DFT results

compound, space group, case, method, remark, result
orthorhombic silicon(IV) selenide, -, -, r2SCAN+rVV10, -, maximum directional lattice thermal conductivity at 300 K from the Boltzmann transport equation with r2SCAN 14.74 W/m·K
ordered In0.75Al0.25Sb, "I-42m, tetragonal", -, phonons at Γ and the response to a field (r2SCAN+rVV10), -, static dielectric constant εs (AMSET input) 15.2; effective POP energy 22 meV
LaMg4Zn2, P42/mnm, -, r²SCAN, -, mass per unit volume 3.87 g/cm^3; ΔE vs. competing phases 18 meV atom⁻¹; E_coh per atom 2.15 eV/atom; N(EF) 0.46 per eV per atom
Tb2MgTiO6, P21/c, -, r2SCANh, 4f levels left out, theoretical E_gap 4.7 eV
MoNb2Hf, "Fm-3m, cubic", (210) surface, r²SCAN, -, specific surface energy 2.3 J m⁻²
SnSe5, C2/m, -, HSE06, -, theoretical E_gap 1.1 eV
ReSc3O, "C2/m, monoclinic", (10-1) surface, r²SCAN, -, specific surface energy 1.5 J m⁻²
AlNb2Ta, "Cmmm, orthorhombic", -, r²SCAN, -, mass per unit volume 9.35 g/cm^3; ΔE vs. competing phases 103 meV atom⁻¹; E_coh per atom 6.26 eV/atom; N(EF) 0.87 per eV per atom
orthorhombic TiGd2O5, -, -, "r2SCAN+U with independent particles and r2SCAN+U's gap, at 589 nm", -, birefringence at 589 nm (if below the direct band gap) 0.022; sub-direct-gap refractive index n(589 nm) 2.18
La2InO2, I4/mmm, (105) surface, r²SCAN, -, specific surface energy 0.7 J m⁻²
AlCoFeTi, "F-43m, cubic", -, HSE06, -, theoretical E_gap 1.4 eV
silver orthosilicate, "P42/n, tetragonal", (221) surface, PBEsol, -, specific surface energy 0.6 J m⁻²
Pd4SrSi2, "Cmmm, orthorhombic", (010) surface, r²SCAN, -, specific surface energy 1.2 J m⁻²
InAu4Li, "C2/m, monoclinic", -, "r2SCAN, with independent particles", -, extinction coefficient k of the film at 193 nm 1.45; real part of the film's complex refractive index at 193 nm 1.31; thickness for OD 3 at 193 nm 76 nm
GaZn5Rh6, "C2/m, monoclinic", spin-orbit: if heavy, r²SCAN, -, "r2SCAN resistivity of a square wire of width 8 nm at 300 K, including any spin-orbit correction 15.4 μΩ cm"
AlTcSc, "Imma, orthorhombic", -, r²SCAN, -, mean atomic volume 17 A^3/atom
Ir3Ni2Tb, "P6/mmm, hexagonal", "(20-21) surface, treated as non-magnetic", r²SCAN, -, work function φ 4.4 eV
Sr8P5I, "I-4, tetragonal", (121) surface, r2SCAN+rVV10, may be polar, specific surface energy 0.8 J m⁻²
Al2AuTh, "Cmcm, orthorhombic", spin-orbit: if heavy, "the Boltzmann equation for a metal (r2SCAN, scaled by Ziman's formula, with PBEsol's spin-orbit correction)", -, phonon contribution to the resistivity at 77 K from Ziman's formula with the r2SCAN functional and any spin-orbit coupling (SOC) correction 13.55 μΩ cm
Ce5N4F, "C2/m, monoclinic", -, r²SCAN, -, net spin moment 0.0 Bohr magnetons per atom
In2CaP2, "P63/mmc, hexagonal", -, r²SCAN, -, theoretical minimum vertical gap between the valence and conduction bands 1.05 eV
GaZn2CuTe4, "I-42m, tetragonal", -, "derived from AMSET without the carriers' screening of phonons (r2SCAN's bands fitted to HSE06's, with spin-orbit coupling), and from the phonons' Boltzmann equation (r2SCAN+rVV10)", -, maximum p-type thermoelectric figure of merit at 900 K (κL scaled from 300 K) 0.496
ZrZnGa2, P4/mmm, -, r2SCAN with the coupling to phonons, -, "Sommerfeld coefficient γ (r2SCAN, SOC-corrected where applicable) 2.58 mJ/(mol K²)"
ZnInAsSe, R3m, -, r2SCAN+rVV10, -, incompressibility 61 GPa